First-principles data

r²SCAN predicts that tetragonal AlPd5Hf (P4/mmm) has an electronic density of states near the Fermi level (within about 0.4 eV) of 0.183 states/eV per atom. PET-MAD-S 1.6 (machine-learned potential) gives the (110) surface plane of tetragonal ordered Hf0.5Zr1.5Pd (P4mm) (4.7-Å-thick slab) an E_surf of 1.8 J/m². LDA predicts that a neutral Au vacancy in Sr2AuSb (Fm-3m) (32-atom cell, from the pure elements) (remark: doubtful: it includes the strain energy of another functional's geometry) has an energy of formation of 0.9 eV. r²SCAN+rVV10 predicts that Te-site Sb (Sb_{Te}) in a sheet of ordered Hf0.5Zr0.5STe (x_Sb = 8.33%) (remark: doubtful) has a WF of 5.4 eV. SOGGA gives neutral interstitial O (O_{i}) in hexagonal Al2Ag3Au3 (P-62m) (24-atom supercell, elemental reference states) (remark: doubtful: it includes the strain energy of another functional's geometry) an energy of formation of -1.5 eV. r²SCAN predicts that the (11-20) surface plane of rhombohedral ZnCoIr2 (R3m) (6.7-Å-thick slab) has a magnetization M of 0.8 μB per atom. HSE06 predicts that a neutral Li interstitial in Fr2GeAs2 (C2/c) (30-atom cell) has a theoretical width of the largest electronic gap close to EF of 0.814 eV and a theoretical HOMO-LUMO energy gap ΔEHL of 0.000 eV. PBEsol predicts that a neutral Co-on-Ir antisite (Co_{Ir}) in tetragonal Co2IrTi (P4/mmm) (32-atom host supercell) has an electronic density of states near the Fermi level (within about 0.4 eV) of 1.211 states/eV per atom, a spin polarisation in the vicinity of the Fermi level of -2.04 %, a net spin magnetization integrated over the cell of 0.811 μB and a maximum spin magnetic moment on a single atom of 0.208 μB.